formula & symmetry & system & functional & remark & result \\
\hline
yttrium-doped wurtzite Al$_{0.67}$Sc$_{0.33}$N (8.33% of cation sites) & - & (0001) film at -1% biaxial strain, one quasi-random Al28Sc16Y4N48 cell, single domain & GGA-PBEsol & the same calculation in r2SCAN+rVV10 missed its lab check & piezoelectric constant d33,f of a clamped film (along its normal) 12.63 pm/V \\
Co & P63/mmc & B migration by the interstitial mechanism, ferromagnetic, in the slowest direction, along [001] & PBEsol + harmonic transition-state theory on rescaled RPBE geometries and vibrations & the same calculation in RPBE missed its lab check on diffusivities & log10 of the diffusivity in m²/s (100 °C) -23.9; log10 of the diffusivity in m²/s (400 °C) -16.0; log10 of the diffusivity in m²/s (800 °C) -12.3; activation energy of diffusion (Arrhenius slope at 400 °C) 1.31 eV; log10 of the diffusion prefactor D0 in m²/s (400 °C) -6.2 \\
HCl/InP(110) (0.7 molecules nm⁻² adsorbed on the clean surface) & - & 1.47 nm² cell & r²SCAN+rVV10 & from a provisional projection & mean ICOHP of the intact back bonds to In before the modification (surface P bonded to 1 H of the added atoms) -4.80 eV; mean ICOHP of the intact back bonds to In after the modification (surface P bonded to 1 H of the added atoms) -4.25 eV \\
gas-phase abstraction MoH2Cp2 + O → MoHCp2 + OH & - & - & transition-state theory with Eckart tunneling on ωB97M-V//ωB97X-D3(BJ) & not checked against measurements; in ωB97M-V at 300 °C it's limited by collisions, so only an upper bound; overstated, as the saddle lies below the reactants; the pair may be trapped as a complex & log10 of the rate constant in cm³ molecule⁻¹ s⁻¹ (100 °C, high-pressure limit) -9.2; log10 of the rate constant in cm³ molecule⁻¹ s⁻¹ (200 °C, high-pressure limit) -9.2; log10 of the rate constant in cm³ molecule⁻¹ s⁻¹ (300 °C, high-pressure limit) -9.2; log10 of the rate constant in cm³ molecule⁻¹ s⁻¹ (400 °C, high-pressure limit) -9.1 \\
alpha-cristobalite SiO$_2$(101) with 4.9 surface NH$_2$ sites/nm² & - & reaction N-H* + MoCl5 → N-MoCl4* + HCl, 1.63 nm² cell, gas at 10 Pa & transition-state theory on rev-vdW-DF2//r²SCAN+rVV10 & not checked against measurements; the adsorbed by-product has given its proton to another atom; the slab has a lower form; the surface is metastable, as it has a lower form & Arrhenius activation energy of desorption of the gaseous product (250 °C) 0.63 eV; log10 of the rate constant of desorption of the gaseous product in s⁻¹ (250 °C) 10.5 \\
a-SiBCN containing 8 at.% H (Si$_{28}$B$_{24}$N$_{54}$C$_8$H$_{10}$ cell) & - & one CH4 molecule, at one cell's lowest site, centred 3.09 Å from the nearest atom of the undisturbed glass, closest contact H to H 2.58 Å, at rest & r²SCAN+rVV10 & the glass is a bond-switching model; for the intact gas, which may also react with the glass & harmonic wavenumber of the guest with the glass held still (7th highest mode) 1310 cm-1; harmonic wavenumber of the guest with the glass held still (8th highest mode) 1310 cm-1; harmonic wavenumber of the guest with the glass held still (9th highest mode) 1300 cm-1; harmonic wavenumber of the guest with the glass held still (10th highest mode) 150 cm-1; harmonic wavenumber of the guest with the glass held still (11th highest mode) 130 cm-1; harmonic wavenumber of the guest with the glass held still (12th highest mode) 120 cm-1 \\
amorphous Si$_3$N$_4$ surface with 4.3 NH$_2$ nm⁻² and 4.3 NH nm⁻² & - & reaction RuO4 → RuO4* (in which the surface's Si-N bond parts) at a full inhibitor layer of benzotriazole (bound by benzotriazole + NH2* → C6H4N3* + NH3; 3.4 per nm²), 1.16 nm² cell, gas at 10 Pa & transition-state theory on optB88-vdW//r²SCAN+rVV10 & not checked against measurements; a structure isn't fully relaxed; from a constrained structure, not a true saddle; its edge-sharing tetrahedra may be unusually reactive; one patch of a glass that a learned potential made; the final products' energy is unknown; the slab has a lower form; with estimated vibrations & log10 of the net rate per site in s⁻¹, ignoring competing reactions (150 °C) -34.1; log10 of the net rate per site in s⁻¹, ignoring competing reactions (250 °C) -27.4; log10 of the net rate per site in s⁻¹, ignoring competing reactions (350 °C) -22.9 \\
aqueous oxidation of the Si-B bond of SiH2(OH)-BH3⁻ (a cluster model of boron-doped silicon) by peracetic acid & - & 3 further explicit waters, etchant at 1 mol/L, one-step oxidation & ωB97M-V/SMD//B3LYP-D4 & this method missed its lab check & electronic energy of the reactant complex relative to the separated reactants -38.2 kJ/mol; electronic energy of the transition state relative to the separated reactants (Si-O forms, B-O forms, Si-B breaks and O-O breaks) 47.7 kJ/mol; electronic energy of the product complex relative to the separated reactants -548.8 kJ/mol \\
adsorbate-free monoclinic WO$_3$(001) surface & - & ordered monolayer of the sulfonic acid C12H26O3S (R-SO3H → RSO3* + H*, R = dodecyl, H* on a surface anion), 1.84 molecules per nm², 1 per cell & rev-vdW-DF2 & this kind of calculation missed its lab check; protons moved, so the layer isn't quite the equation's product & monolayer thickness (from the uncoated surface's top atom to the molecules', not counting H) 6.5 Å \\
one H2O molecule on free-standing graphene with a ten-atom hole (two fused rings) whose 8 rim atoms each carry one H & - & at the transition state for passing through & r²SCAN+rVV10 & - & harmonic wavenumber of the guest with the sheet held still (7th highest mode) 125 cm-1 \\
reaction Al(CH3CH(CH2)CH3)2(CH3CH(CH3)O)* → Al(CH3CH(CH2)CH3)2* + CH3CH(CH3)O* on Al-terminated γ-TiAl(110) & - & - & harmonic transition-state theory on RPBE//rev-vdW-DF2 & - & log10 of the forward rate constant in s⁻¹ (200 °C) 6.2; log10 of the forward rate constant in s⁻¹ (300 °C) 7.4; log10 of the forward rate constant in s⁻¹ (400 °C) 8.3; log10 of the backward rate constant in s⁻¹ (300 °C, per site at unit coverages) 6.5; log10 of the reaction probability per collision from the gas (300 °C) -10.4 \\
tetragonal (P42/nmc) phase of ZrO$_2$ doped with La on 6.25% of cation sites, with 1.56% of the O sites vacant for charge compensation & - & clamped to the polar phase's (001) plane at -3% biaxial strain, in its own lowest orientation, one quasi-random Zr30La2O63 cell & LDA & not checked against measurements & mean optical permittivity 5.53 \\
surface-fluorinated α-Al$_2$O$_3$(0001), 10.2 F nm⁻² & - & ligand transfer F* + SiHCl(CH3)2 → Cl* + SiHF(CH3)2, which hands Cl to a top Al atom (originally bonded to 2 O and 2 F), 1.37 nm² cell & transition-state theory on RPBE//r²SCAN+rVV10 & r2SCAN+rVV10 missed its lab check on barriers; the starting site has a lower form & log10 of the rate of crossing the barrier in s⁻¹ (from the gas at 1 Torr, per free site, 150 °C) -8.0; log10 of the rate of crossing the barrier in s⁻¹ (from the gas at 1 Torr, per free site, 250 °C) -6.4; log10 of the rate of crossing the barrier in s⁻¹ (from the gas at 1 Torr, per free site, 350 °C) -5.2 \\
tetragonal (P42/nmc) HfO2 with Ti on 12.5% of the cation sites & - & clamped to the polar phase's (001) plane at 0% biaxial strain, in its own lowest orientation, one quasi-random Hf28Ti4O64 cell & LDA & not checked against measurements; the tetragonal cell is distorted, and is tetragonal only on average & calculated band gap (counting any defect levels) 3.2 eV \\
reaction of adsorbed Mo(NH$_3$)Cl to form adsorbed Mo(HCl)(NH$_2$) at the molybdenum/nitrogen-terminated (001) face of beta-phase Mo$_2$N & - & - & harmonic transition-state theory on rev-vdW-DF2 & this method missed its lab check on barriers; only an estimate, as no saddle converged & log10 of the forward rate constant in s⁻¹ (200 °C) -6.6; log10 of the forward rate constant in s⁻¹ (300 °C) -3.0; log10 of the forward rate constant in s⁻¹ (400 °C) -0.5; log10 of the backward rate constant in s⁻¹ (300 °C) 10.0 \\
reaction Ru(C2H5)Cp(CO)2* → Ru(C2H5)Cp(CO)* + CO* on Ru(10-15) & - & - & rev-vdW-DF2 & - & Ru-C distance in the transition state (breaking bond) 2.21 Å; magnitude of the transition state's imaginary frequency (rigid slab) 65 cm-1; net Bader charge on the adsorbate in the transition state -0.69 e; zero-point correction to the forward barrier 0.03 eV \\
InGaZnO$_4$ (amorphous) & - & reaction Zn-O + H2O → Zn-OH + H-O of one molecule with one Zn-O bond, at one 2.05 Å bond picked for a low transition state, with the attacked Zn bonded to 4 O, and the leaving O to 2 Ga and 2 Zn at angles of 99°, 113° and 126° to the bond & PBE0-D3(BJ) on r²SCAN+rVV10 geometries & not checked against measurements; a learned potential made the glass; other bonds change too; the search is unsure in glasses with a metal & energy of the molecule beside the bond before it reacts (relative to the free gas and the empty glass) -1.08 eV \\
vacant O site in amorphous In–Ga oxide (In:Ga = 3:1) & - & 180-atom sample no. 7, Fermi level at the conduction band minimum, against ½O2 & HSE06 (relaxed in HSE06) & a learned potential made the glass; not checked against measurements & lowest formation energy plus long-range migration barrier (charge +2) 2.81 eV \\
AlCl3 adsorbed on F-terminated Si(100)-(2×1) with one F per dimer atom & - & undissociated, 0.85 molecules/nm² & r²SCAN+rVV10 & not checked against measurements; counts from the monomer, though the vapour can be largely dimers; at best metastable, as a reacted form is lower in r2SCAN+rVV10 & adsorption energy (negative if bound) -1.04 eV \\
a single P adatom on Ir(111) & - & - & RPBE & not checked against measurements & adsorption energy from the free atom (negative if bound) -5.067 eV \\
ferroelectric orthorhombic zirconia & - & interstitial phosphorus & DD-RSH-CAM & the guest may have taken a host atom's site; this charge state isn't settled & distance from the P atom to its nearest neighbour, Zr (charge -3) 2.40 Å \\
aqueous conversion of [MoO3(C2H3O2)2(H2O)]²⁻ (distorted octahedral, singlet, ligand bound by 2 carboxyl O) to [MoO3(C2H3O2)2]²⁻ (octahedral, singlet, ligand bound by 3 carboxyl O) & - & balanced by liquid water; ligand, in any protonation state: acetate & r²SCAN-D4/SMD//B3LYP-D4 with no outer waters & not checked against measurements & standard Gibbs energy change at 25 °C -1.1 kJ/mol \\
O at the asymmetric 31° grain boundary (-5 -3 4)/(-3 2 1) in θ-CuAl2 & - & lowest arrangement found, 1.81 solute atoms per nm² & RPBE & not checked against measurements & segregation energy from its most stable site in bulk CuAl2 (negative if bound) (mean per solute atom) -0.25 eV \\
orthorhombic NiSi (nickel monosilicide) & #62 & silicon-on-nickel antisite & RPBE + dilute-defect thermodynamics & not checked against measurements & effective (Arrhenius) formation energy at 300 °C (stoichiometric crystal) 2.17 eV; effective (Arrhenius) formation energy at 300 °C (0.2 at.% excess Ni) 3.75 eV; effective (Arrhenius) formation energy at 300 °C (0.2 at.% excess Si) -0.03 eV \\